Simulation summary

formula	system	theory	remark	initial-state O 1s binding energy relative to the average for oxygen in the defect-free film [eV]	initial-state contribution to the O 1s binding energy shift, referenced to the same atom with no defect present [eV]
amorphous InGaZnO4	O atom (neighbours In at 2.16 Å (which has 4 O), Zn at 2.16 Å (5 O), In at 2.17 Å (5 O), In at 2.37 Å (6 O); 2.69 Å from the defect) at an O vacancy holding one H (charge +1; as H on metal; the missing O was bonded to 3 In and 1 Zn; nearest metals Zn at 1.9 Å, In at 2.0 Å, In at 2.4 Å, In at 2.4 Å and Ga at 3.5 Å)	r²SCAN	not checked against measurements; a learned potential made the glass; without the cell's charged background, about 0.2 eV higher per unit of positive charge; with the core hole its sign may differ	0.59	0.47